Computed values

Q: What does r2SCAN+rVV10 give for the band of the N-C stretch of CH2 bonded to C and N (mixed with the C-C stretch of CH3 bonded to C; the lower in wavenumber of 2 such; 2 modes per cell) at the reacting site after the step Hf(NEtMe)4 → Hf(NEtMe)3* + NEtMe* on clean p(2×2)-reconstructed Si(100) surface with asymmetric dimers (1.2 nm² surface cell) (remark: the product may have lower forms)?
A: The mean length of the stretching bonds is 1.480 Å, the Cartesian force constant between the bond's two atoms (along the bond) is 15.4 eV/Å² and the share of the named motion in the band is 44 %.

Task: estimate the rev-vdW-DF2 result for the band of the Si-O stretch of OH bonded to Si (mixed with the motion of the slab's own bonds; bend of OH bonded to Si; the higher in wavenumber of 2 such; 4 modes per cell) at the reacting site after the step Zn-O-H* + HfCl4 → Zn-O-HfCl3* + HCl (earlier: ZnMe2 binds at O-H and loses Me as CH4, then H2O replaces the grafted group's Me with OH, releasing CH4) on α-cristobalite SiO2(101) with a single-silanol density of 4.9 nm⁻² (1.6 nm² surface cell) (remark: the product may have lower forms).
Answer: mean length of the stretching bonds 1.639 Å